| formula | case | theory | remark | result |
|---|---|---|---|---|
| (La_Zr, V_O) defect pair at the 180° domain wall parallel to (010) in the polar orthorhombic Pca2₁ phase of ZrO2 | Pbca-like wall with tetragonal mode reversed and polar layers in registry, q = +1, defect pair at (0, 0, 0) and (-0.25, -0.25, -0.25) in the nonpolar parent cell, 3-fold coordinated O site, one pair per 54 Å² of wall, wall motion with O passing through the cation plane | PBEsol on r2SCAN+rVV10 geometries | not checked against measurements; the defect changes its form as the wall passes; a layer can be half reversed, so the wall's places are only nominal; uncorrected for its images' field, which can attract the wall | activation energy for the domain wall to step through the defect (easier direction) 0.641 eV; activation energy of the single wall step that crosses the defect, taken in the harder direction 1.739 eV; overall activation energy for the domain wall to cross the defect, easier direction 0.753 eV; overall activation energy for the domain wall to cross the defect, harder direction 1.816 eV |
| Ce in place of Al at the 180° domain wall on (10-10) in wurtzite AlN | the zigzag inversion boundary IDB*, charge +1, one defect per 93 Å² of wall, wall moving held flat | PBEsol on r2SCAN+rVV10 geometries | not checked against measurements; uncorrected for its images' field, which can attract the wall | activation energy for the domain wall to step through the defect (easier direction) 2.613 eV; activation energy of the single wall step that crosses the defect, taken in the harder direction 2.749 eV; overall activation energy for the domain wall to cross the defect, easier direction 2.981 eV; overall activation energy for the domain wall to cross the defect, harder direction 3.019 eV |
| Zr_Hf at the 180° domain wall on (010) in polar orthorhombic HfO2 (space group Pca2_1) | with the tetragonal pattern reversed and the polar layers in register, which is locally Pbca, at -2% biaxial strain across the polar axis, charge 0, defect at (0, 0, 0) of the non-polar parent's cell, one defect per 52 Å² of wall, wall moving with oxygen crossing the cation plane | r2SCAN on r2SCAN+rVV10 geometries | not checked against measurements | activation energy for the domain wall to step through the defect (easier direction) 0.760 eV; activation energy of the single wall step that crosses the defect, taken in the harder direction 0.769 eV; overall activation energy for the domain wall to cross the defect, easier direction 0.767 eV; overall activation energy for the domain wall to cross the defect, harder direction 0.769 eV; domain-wall propagation barrier in the absence of the defect, at equal wall area 0.758 eV |
| Mg in place of Ga paired with O in place of N at the 180° domain wall on (10-10) in wurtzite GaN | the zigzag inversion boundary IDB*, charge 0, defect at (0.333, 0.667, 0) and (0.333, 0.667, -0.5) of the non-polar parent's cell, one defect per 99 Å² of wall, wall moving held flat | PBEsol on r2SCAN+rVV10 geometries | not checked against measurements | activation energy for the domain wall to step through the defect (easier direction) 3.106 eV; activation energy of the single wall step that crosses the defect, taken in the harder direction 3.135 eV; overall activation energy for the domain wall to cross the defect, easier direction 3.377 eV; overall activation energy for the domain wall to cross the defect, harder direction 3.756 eV; domain-wall propagation barrier in the absence of the defect, at equal wall area 3.305 eV |
| N_O at the 180° domain wall on (100) in polar orthorhombic HfO2 (space group Pca2_1) | tetragonal order parameter of equal sign on both sides, polar layers in registry, charge q = -1, defect at (0.25, 0.75, 0.25) referred to the nonpolar parent cell, O site (CN 3), 51 Å² of wall per defect, wall moves by O shifting within its tetrahedral cation cage | r2SCAN on r2SCAN+rVV10 geometries | not checked against measurements; the fixed cell favours places midway through a step; depends on the cell's width; uncorrected for its images' field, which can attract the wall | activation energy for the domain wall to step through the defect (easier direction) 0.242 eV; activation energy of the single wall step that crosses the defect, taken in the harder direction 0.368 eV; overall activation energy for the domain wall to cross the defect, easier direction 0.381 eV; overall activation energy for the domain wall to cross the defect, harder direction 0.387 eV |
| Cr dopant on the Al sublattice at the (10-10)-plane 180° domain wall in wurtzite AlN | IDB* zigzag wall, q = 0, 93 Å² of wall per defect, wall kept planar as it moves | r2SCAN+rVV10 | not checked against measurements | activation energy for the domain wall to step through the defect (easier direction) 2.813 eV; activation energy of the single wall step that crosses the defect, taken in the harder direction 3.084 eV; overall activation energy for the domain wall to cross the defect, easier direction 3.378 eV; overall activation energy for the domain wall to cross the defect, harder direction 3.380 eV; domain-wall propagation barrier in the absence of the defect, at equal wall area 3.109 eV |
| Y in place of Hf at the 180° domain wall on (010) in polar orthorhombic (Pca21) HfO2 | with the tetragonal pattern reversed and the polar layers in register, which is locally Pbca, at +1% biaxial strain across the polar axis, charge -1, defect at (0, 0, 0) of the non-polar parent's cell, one defect per 53 Å² of wall, wall moving with oxygen crossing the cation plane | HSE06 on r2SCAN+rVV10 geometries | not checked against measurements; uncorrected for its images' field, which can attract the wall | activation energy for the domain wall to step through the defect (easier direction) 1.079 eV; activation energy of the single wall step that crosses the defect, taken in the harder direction 1.087 eV; overall activation energy for the domain wall to cross the defect, easier direction 1.079 eV; overall activation energy for the domain wall to cross the defect, harder direction 1.087 eV |
| Nb-for-Ti substitution at the (100) 180° domain wall of tetragonal PbTiO3 | biaxially clamped to SrTiO3 along a and b, defect charge state +1, located at (0.5, 0.5, 0.5) of the paraelectric parent cell, periodic wall area 65 Å² per defect, wall moved without bending | PBEsol on r2SCAN+rVV10 geometries | not checked against measurements; uncorrected for its images' field, which can attract the wall | activation energy for the domain wall to step through the defect (easier direction) 0.301 eV; activation energy of the single wall step that crosses the defect, taken in the harder direction 0.301 eV; overall activation energy for the domain wall to cross the defect, easier direction 0.344 eV; overall activation energy for the domain wall to cross the defect, harder direction 0.344 eV |
| Ta_Hf at the 180° domain wall on (010) in polar orthorhombic HfO2 (space group Pca2_1) | tetragonal mode in phase across the wall, in-register polar layers, +1 charge state, defect position (0, 0, 0) in nonpolar parent cell units, one defect every 53 Å² of wall, non-crossing wall motion (O within its cation tetrahedron) | PBEsol on r2SCAN+rVV10 geometries | not checked against measurements; uncorrected for its images' field, which can attract the wall | activation energy for the domain wall to step through the defect (easier direction) 0.388 eV; activation energy of the single wall step that crosses the defect, taken in the harder direction 0.417 eV; overall activation energy for the domain wall to cross the defect, easier direction 0.424 eV; overall activation energy for the domain wall to cross the defect, harder direction 0.425 eV |
| N_O at the 180° domain wall on (010) in polar orthorhombic ZrO2 (space group Pca2_1) | locally Pbca wall with tetragonal-mode reversal but no polar-layer shift, moving with O going through the metal plane, one q = -1 defect per 54 Å² of wall, located at (0.25, 0.75, 0.25) in the non-polar parent cell, 3-fold O site | r2SCAN on r2SCAN+rVV10 geometries | not checked against measurements; uncorrected for its images' field, which can attract the wall | activation energy for the domain wall to step through the defect (easier direction) 0.655 eV; activation energy of the single wall step that crosses the defect, taken in the harder direction 0.709 eV; overall activation energy for the domain wall to cross the defect, easier direction 0.745 eV; overall activation energy for the domain wall to cross the defect, harder direction 0.762 eV |
| Ca dopant on the Al sublattice at the (21-30)-plane 180° domain wall in wurtzite AlN | IDB*, kink density 1 per 2.5 cells, wall displacement via kink migration, charge -1, wall coverage one defect per 82 Å² | PBEsol on r2SCAN+rVV10 geometries | not checked against measurements; uncorrected for its images' field, which can attract the wall | activation energy for the domain wall to step through the defect (easier direction) 0.740 eV; activation energy of the single wall step that crosses the defect, taken in the harder direction 0.773 eV; overall activation energy for the domain wall to cross the defect, easier direction 1.199 eV; overall activation energy for the domain wall to cross the defect, harder direction 1.226 eV |
| S in place of O at the 180° domain wall on (010) in polar orthorhombic (Pca21) Hf0.5Zr0.5O2 | with the tetragonal pattern reversed and the polar layers in register, which is locally Pbca, cations ordered in planes that alternate along c, charge 0, defect at (0.25, 0.75, 0.25) of the non-polar parent's cell, 3-fold O site, one defect per 53 Å² of wall, wall moving with oxygen crossing the cation plane | r2SCAN+rVV10 | not checked against measurements | activation energy for the domain wall to step through the defect (easier direction) 0.655 eV; activation energy of the single wall step that crosses the defect, taken in the harder direction 0.672 eV; overall activation energy for the domain wall to cross the defect, easier direction 0.801 eV; overall activation energy for the domain wall to cross the defect, harder direction 0.802 eV; domain-wall propagation barrier in the absence of the defect, at equal wall area 0.743 eV |
| Gd_Hf at the 180° domain wall on (010) in polar orthorhombic HfO2 (space group Pca2_1) | tetragonal mode in phase across the wall, in-register polar layers, -1 charge state, defect position (0, 0, 0) in nonpolar parent cell units, one defect every 53 Å² of wall, non-crossing wall motion (O within its cation tetrahedron) | PBEsol on r2SCAN+rVV10 geometries | not checked against measurements; uncorrected for its images' field, which can attract the wall | activation energy for the domain wall to step through the defect (easier direction) 0.024 eV; activation energy of the single wall step that crosses the defect, taken in the harder direction 0.253 eV; overall activation energy for the domain wall to cross the defect, easier direction 0.416 eV; overall activation energy for the domain wall to cross the defect, harder direction 0.471 eV |
| positively charged hydrogen interstitial bound to N at the 180° domain wall on the (11-20) plane of wurtzite AlN | armchair polarity-inversion boundary, defect charge +1, one per 107 Å² of interface, migration without kinks or bulging | PBEsol on r2SCAN+rVV10 geometries | not checked against measurements; the defect partly reverses its neighbours; uncorrected for its images' field, which can attract the wall | activation energy for the domain wall to step through the defect (easier direction) 2.178 eV; activation energy of the single wall step that crosses the defect, taken in the harder direction 2.178 eV; overall activation energy for the domain wall to cross the defect, easier direction 2.368 eV; overall activation energy for the domain wall to cross the defect, harder direction 2.369 eV |
| Al_Hf at the 180° domain wall on (100) in polar orthorhombic Hf0.5Zr0.5O2 (space group Pca2_1) | wall preserving the tetragonal pattern and polar-layer registry, alternating cation layers stacked along c, defect of charge -1 at (0, 0, 0) in the nonpolar parent cell, one per 51 Å² of wall, oxygen shifting only within its metal tetrahedron as the wall advances | r2SCAN on r2SCAN+rVV10 geometries | not checked against measurements; the fixed cell favours places midway through a step; depends on the cell's width; uncorrected for its images' field, which can attract the wall | activation energy for the domain wall to step through the defect (easier direction) 0.087 eV; activation energy of the single wall step that crosses the defect, taken in the harder direction 0.088 eV; overall activation energy for the domain wall to cross the defect, easier direction 0.317 eV; overall activation energy for the domain wall to cross the defect, harder direction 0.350 eV |
| As dopant on the N sublattice at the (10-10)-plane 180° domain wall in wurtzite AlN | IDB* zigzag wall, q = 0, 93 Å² of wall per defect, wall kept planar as it moves | HSE06 on r2SCAN+rVV10 geometries | not checked against measurements | activation energy for the domain wall to step through the defect (easier direction) 3.274 eV; activation energy of the single wall step that crosses the defect, taken in the harder direction 3.293 eV; overall activation energy for the domain wall to cross the defect, easier direction 3.417 eV; overall activation energy for the domain wall to cross the defect, harder direction 3.455 eV; domain-wall propagation barrier in the absence of the defect, at equal wall area 3.071 eV |
| vacancy on the O sublattice at the 180° ferroelectric domain wall on (010) in polar orthorhombic (Pca2₁) HfO2 | with the tetragonal pattern reversed and the polar layers in register, which is locally Pbca, charge +2, defect at (0.25, 0.25, 0.25) of the non-polar parent's cell, 4-fold O site, one defect per 53 Å² of wall, wall moving with oxygen staying in its cation tetrahedron | HSE06 on r2SCAN+rVV10 geometries | not checked against measurements; a lower path may be missing; a lower form on the path isn't counted; a well on the path isn't counted; uncorrected for its images' field, which can attract the wall | activation energy for the domain wall to step through the defect (easier direction) 1.269 eV; activation energy of the single wall step that crosses the defect, taken in the harder direction 1.313 eV |
| Al_Hf at the 180° domain wall on (010) in polar orthorhombic HfO2 (space group Pca2_1) | with the tetragonal pattern reversed and the polar layers in register, which is locally Pbca, charge -1, defect at (0, 0, 0) of the non-polar parent's cell, one defect per 53 Å² of wall, wall moving with oxygen staying in its cation tetrahedron | r2SCAN on r2SCAN+rVV10 geometries | not checked against measurements; uncorrected for its images' field, which can attract the wall | activation energy for the domain wall to step through the defect (easier direction) 1.652 eV; activation energy of the single wall step that crosses the defect, taken in the harder direction 1.905 eV; overall activation energy for the domain wall to cross the defect, easier direction 2.075 eV; overall activation energy for the domain wall to cross the defect, harder direction 2.075 eV |
| W_Hf at the 180° domain wall on (010) in polar orthorhombic HfO2 (space group Pca2_1) | Pbca-like wall, tetragonal mode reversed, polar layers in registry, charge state +2, defect at (0, 0, 0) in the nonpolar parent cell, one defect per 53 Å² of wall, wall motion with O passing through the cation plane | PBEsol on r2SCAN+rVV10 geometries | not checked against measurements; uncorrected for its images' field, which can attract the wall | activation energy for the domain wall to step through the defect (easier direction) 0.976 eV; activation energy of the single wall step that crosses the defect, taken in the harder direction 0.988 eV; overall activation energy for the domain wall to cross the defect, easier direction 1.101 eV; overall activation energy for the domain wall to cross the defect, harder direction 1.101 eV |
| (Al_Zr, V_O) defect pair at the 180° domain wall parallel to (010) in the polar orthorhombic Pca2₁ phase of ZrO2 | no sign change of the tetragonal X_2⁻ mode, polar layers in register, net charge +1, defect at fractional positions (0, 0, 0) and (-0.25, -0.25, 0.25) of the nonpolar parent, O site with CN = 3, wall area 54 Å² per defect, wall migration by the shift-inside path (O stays in its cation tetrahedron) | r2SCAN+rVV10 | not checked against measurements; the wall slides freely from some places; uncorrected for its images' field, which can attract the wall | activation energy for the domain wall to step through the defect (easier direction) 0.002 eV; activation energy of the single wall step that crosses the defect, taken in the harder direction 0.440 eV; overall activation energy for the domain wall to cross the defect, easier direction 1.110 eV; overall activation energy for the domain wall to cross the defect, harder direction 1.277 eV |
| Y in place of Hf paired with a vacancy of O at the 180° domain wall on (010) in polar orthorhombic (Pca21) Hf0.5Zr0.5O2 | with the tetragonal pattern reversed and the polar layers in register, which is locally Pbca, cations ordered in planes that alternate along c, charge +1, defect at (0, 0, 0) and (0.25, -0.25, -0.25) of the non-polar parent's cell, 3-fold O site, one defect per 53 Å² of wall, wall moving with oxygen crossing the cation plane | HSE06 on r2SCAN+rVV10 geometries | not checked against measurements; the defect partly reverses its neighbours; the defect changes its form as the wall passes; a layer can be half reversed, so the wall's places are only nominal; the defect's form is only metastable; a lower path may be missing; a well on the path isn't counted; an upper bound; uncorrected for its images' field, which can attract the wall | activation energy for the domain wall to step through the defect (easier direction) 1.349 eV; activation energy of the single wall step that crosses the defect, taken in the harder direction 1.356 eV; overall activation energy for the domain wall to cross the defect, easier direction 1.395 eV; overall activation energy for the domain wall to cross the defect, harder direction 1.508 eV |
| C dopant on the N sublattice at the (10-10)-plane 180° domain wall in wurtzite AlN | IDB* zigzag wall, q = -1, 185 Å² of wall per defect, wall kept planar as it moves | r2SCAN on r2SCAN+rVV10 geometries | not checked against measurements; uncorrected for its images' field, which can attract the wall | activation energy for the domain wall to step through the defect (easier direction) 5.669 eV; activation energy of the single wall step that crosses the defect, taken in the harder direction 5.763 eV; overall activation energy for the domain wall to cross the defect, easier direction 6.050 eV; overall activation energy for the domain wall to cross the defect, harder direction 6.070 eV |
| Al in place of Zn at the 180° domain wall on (11-20) in wurtzite ZnO | the armchair inversion boundary, charge +1, one defect per 116 Å² of wall, wall moving held flat | LDA on r2SCAN+rVV10 geometries | not checked against measurements; uncorrected for its images' field, which can attract the wall | activation energy for the domain wall to step through the defect (easier direction) 1.093 eV; activation energy of the single wall step that crosses the defect, taken in the harder direction 1.094 eV; overall activation energy for the domain wall to cross the defect, easier direction 1.106 eV; overall activation energy for the domain wall to cross the defect, harder direction 1.106 eV |
| (Si_Hf, V_O) defect pair at the 180° domain wall parallel to (010) in the polar orthorhombic Pca2₁ phase of HfO2 | Pbca-like wall with tetragonal mode reversed and polar layers in registry, q = 0, defect pair at (0, 0, 0) and (0.25, -0.25, 0.25) in the nonpolar parent cell, 3-fold coordinated O site, one pair per 53 Å² of wall, wall motion with O passing through the cation plane | r2SCAN on r2SCAN+rVV10 geometries | not checked against measurements | activation energy for the domain wall to step through the defect (easier direction) 0.440 eV; activation energy of the single wall step that crosses the defect, taken in the harder direction 0.945 eV; overall activation energy for the domain wall to cross the defect, easier direction 1.704 eV; overall activation energy for the domain wall to cross the defect, harder direction 1.704 eV; domain-wall propagation barrier in the absence of the defect, at equal wall area 0.856 eV |